First-principles data

Q: What does r²SCAN+rVV10 give for Au(AsF6)F2 in P-1?
A: The volume is 13.9 Å³/atom.

Task: estimate the PBE result for RbCu3O2 in P-3m1.
Answer: total magnetic moment per atom 0.00 μB per atom

Task: estimate the r²SCAN result for Ca2RhNbO6 in P2_1/m.
Answer: volume 11.7 Å³/atom

Task: estimate the PBE result for LaCrSb2 in P4/nmm.
Answer: total magnetic moment per atom 0.00 μB per atom